Simulation summary

Compound	Symmetry	Method	Remark	Result	experiment
Mg<sub>3</sub>Cu<sub>2</sub>Ga	Fd-3m, no. 227	r2SCAN	-	calculated band gap 0.0 eV	-
Y<sub>6</sub>RhBi<sub>2</sub>	P-62m, no. 189	r2SCAN+rVV10	metallic, and in good metals electrons carry most of the heat	bulk over shear modulus 1.89; longitudinal sound speed 3.99 km/s; transverse sound speed 2.22 km/s; mean sound speed 2.48 km/s; Debye temperature 243 K; minimum lattice thermal conductivity 0.51 W/(m K)	-
BaSr<sub>2</sub>In<sub>2</sub>Sb<sub>4</sub>	C2/m, no. 12	r2SCAN+rVV10	-	field gradient Vzz (Ba) 4.51 ×10²¹ V/m²; field gradient's asymmetry (Ba) 0.39; quadrupole coupling size (Ba) 25.8 MHz; highest NQR line (Ba) 13.2 MHz; field gradient Vzz (Sr) 2.33 ×10²¹ V/m²; field gradient's asymmetry (Sr) 0.06	-
NiTiF6	R-3	r2SCAN+U	-	field gradient Vzz (Ni) -0.086 ×10²¹ V/m²; field gradient's asymmetry (Ni) 0.03; quadrupole coupling size (Ni) 0.337 MHz; highest NQR line (Ni) 0.169 MHz; field gradient Vzz (Ti) -0.36 ×10²¹ V/m²; field gradient's asymmetry (Ti) 0.03	-
V<sub>3</sub>Ga	P4/mmm, no. 123	r2SCAN	-	shear modulus 85.5 GPa; Young's modulus 210 GPa; Poisson ratio 0.23; density 6.69 g/cm³; hydrostatic bulk modulus 130 GPa; universal anisotropy index 1.1	V3Ga (A15 (Cr3Si type), Pm-3n): density = 6.6 g/cm³
MgNb<sub>4</sub>O<sub>10</sub>	P1, no. 1	r2SCAN	-	distance to the next valence band 2.70 eV	-
VCoAs	Pnma, no. 62	r2SCAN	-	elastic constant (C44) 106 GPa; elastic constant (C55) 114 GPa; elastic constant (C66) 120 GPa	-
YAu<sub>2</sub>Ge	Cmcm, no. 63	r2SCAN	-	interband ε2 (0.5 eV) 29; interband ε2 (0.75 eV) 22; interband ε2 (1 eV) 18; interband ε2 (1.25 eV) 21; interband ε2 (1.5 eV) 18; interband ε2 (2 eV) 25	-